First-principles data

crystal	functional	remark	200 °C forward rate constant, log10(k/s⁻¹)	300 °C forward rate constant, log10(k/s⁻¹)	400 °C forward rate constant, log10(k/s⁻¹)	log10 of the reverse rate coefficient in s⁻¹ per surface site at 300 °C, for unit coverages of the reacting species
surface reaction CH2C(CH2)CHO_ads → CH2C(CH2)CO_ads + H_ads on single-crystal Ru(10-11)	harmonic transition-state theory on r2SCAN+rVV10//rev-vdW-DF2	the same calculation in rev-vdW-DF2 missed its lab check on barriers	8.6	9.4	10.0	6.6